First-principles data

When Fe<sub>3</sub>Al<sub>2</sub>(100) in #43 (8.6-Å-thick slab) is calculated with DFT (PBEsol) (remark: doubtful: the cells may differ in a second way, such as a distortion that only some of them made, so their differences needn't come from the stated change), the work function is 4.7 eV.

We ran r2SCAN+rVV10 on Pt<sub>2</sub>Ni<sub>2</sub>GeSi in #99 and found that its density of states within about 0.4 eV of the Fermi level is 0.184 states/eV per atom.